compound  symmetry  system  functional  remark  result
α-PbO2-type (TiO2)_8 cell with Ga occupying 1 and P occupying 1 of the Ti positions  -  most stable configuration found, fully relaxed cell, P1 symmetry  r2SCAN+rVV10  not checked against measurements; the α-PbO2-type cell is partly reconstructed; the α-PbO2-type cell's phonons weren't tested  average bond length at the Ti sites 1.903 Å; effective coordination number (ECoN) of Ti 4.8; average bond length at the P sites 1.544 Å; effective coordination number (ECoN) of P 3.9; average bond length at the Ga sites 1.980 Å; effective coordination number (ECoN) of Ga 5.8
surface reaction BF2_ads → BF_ads + F_ads on single-crystal Ir(211)  -  -  rev-vdW-DF2  not checked against measurements  surface reaction energy ΔE, each adsorbate in its own cell 0.06 eV
solution-phase reaction H2O2 + Ge(SiH3)2(OSiH3)2 → H2O + Ge(SiH3)(OSiH3)3 (solvent: water)  -  1 mol dm⁻³ in pure water, undissociated forms, no explicit solvent  ωB97M-V/C-PCM//B3LYP-D4  checked against only a few measurements  Gibbs free energy change for the reaction at 25 °C -457.9 kJ mol⁻¹
Co  P63/mmc  free-standing 0.87 nm diameter [2-1-10] nanowire, 14 atoms per repeat, 300 K, current along the wire  PBEsol  not checked against measurements  ballistic conductance at -0.2 eV relative to the Fermi level 10.8 G₀; ballistic conductance at -0.1 eV relative to the Fermi level 10.6 G₀; ballistic conductance at +0.1 eV relative to the Fermi level 10.8 G₀; ballistic conductance at +0.2 eV relative to the Fermi level 10.7 G₀